DFT results

Within DFT (PBEsol), Au2Ho2NiSb2 (P-4m2, tetragonal) is found to have a ΔEf of -0.71 eV/atom.